First-principles data

At the r2SCAN level, the (110) surface plane of Ir2Sc3Zn in P4/mmm, tetragonal (9.0 Å thick layer) shows an average distance from each atom to its closest neighbor of 2.710 Å, a slab thickness between the outermost nuclei of 7.040 Å and a shortest interatomic distance of 2.619 Å.

According to HSE06, Si-site Pb (Pb_Si) in Hf2SiZn in P-1, triclinic (1/8 substitution) has a near-Fermi-level density of states (DOS, window half-width ≈ 0.4 eV) of 0.415 states/eV per atom.

At the HSE06 level, AgCdCuGeTe4 in C2, monoclinic shows a calculated E_gap of 0.57 eV.

At the PBEsol level, the (100) surface of RbK2NbO4 in I-42m (5.9 Å film) shows a surface energy of 0.31 J m-2.

According to LDA, the (110) surface of RbUAuSe3 in Cmcm (4.0 Å film) has an IP of 3.83 eV.

According to HSE06, Te-site As (As_Te) (next to 1 In and 2 Sc) in InScTe3 in Cc, monoclinic (1/18 substitution) has a calculated maximum gap around the Fermi energy of 0.839 eV and a calculated E_LUMO − E_HOMO of 0.000 eV.

According to PBEsol, the (11-20) surface plane of CMo2N2Ta in P-6m2, hexagonal (7.2 Å thick layer) has a surface energy of 3.19 J m-2.

According to HSE06, the (100) surface plane of ordered In0.2Ga0.8As in I-4m2, tetragonal (4.1 Å thick layer) has an IP of 5.50 eV.

According to PBEsol, the (100) surface plane of BaCoSi in P4/nmm, tetragonal (5.8 Å thick layer) has a workfunction of 2.18 eV.

According to PBEsol, the (110) surface plane of Co3Cu in P4/mmm, tetragonal (5.2 Å thick layer) has a surface energy of 2.64 J m-2.

According to r2SCAN+D3(BJ), a neutral S self-interstitial (S_i) in S2Se6TaW3 in P-6m2, hexagonal (48-atom supercell, referenced to the pure elements) has an energy of formation of 1.68 eV.

At the r2SCAN level, C-site B (B_C) (next to 2 Si and 2 Ti) in C5Si3Ti2 in I-4m2, tetragonal (1/25 substitution) shows a cell spin magnetic moment of 1 Bohr magnetons and a maximum local spin moment of 0.296 Bohr magnetons.